formula & space group & case & method & remark & result & experimental value \\
\hline
RhV & P4/mmm & at 6 GPa & HSE06 & - & density of states within about 0.2 eV of the Fermi level 0.755 states/eV per atom; mean Fermi velocity 6.126 10⁵ m/s & - \\
BaInVF6 & P3m1 & spins parallel & PBEsol & - & volume 15 Å³/atom & - \\
Mo$_{2}$MnMgO$_{8}$ & P2 & +0.5% biaxial strain in the (010) plane & PBEsol & doubtful & mean electron effective mass 2.11 m_e & - \\
gupeiite (Fe$_{3}$Si) & - & -4.5% uniaxial strain along [111] & r2SCAN+SOC & - & net magnetic moment 1.5 μB/atom & unstrained Fe3Si (D0_3 (AlFe3 type), Fm-3m): saturation moment per atom 1.21 μB (6.5 K) \\
CdBeSSe & R3m & - & HSE06 & - & formation energy -0.8 eV/atom & - \\
CuV3O8 & C2/m & +1% biaxial strain in the (010) plane & r2SCAN & doubtful & computed band gap 0.0 eV & - \\
La$_{2}$As$_{4}$O$_{8}$BrCl & I4/mmm & - & PBEsol & - & formation energy -1.8 eV/atom & - \\
InCr$_{2}$NbB$_{4}$ & Pmmm & - & r2SCAN & - & density 7.207 g/cm³; mean distance to the nearest neighbour 2.027 Å; lattice constant a 3.015 Å; lattice constant b 3.084 Å; lattice constant c 8.796 Å; mean distance from the Nb site to its 12 nearest neighbours 2.387 Å & - \\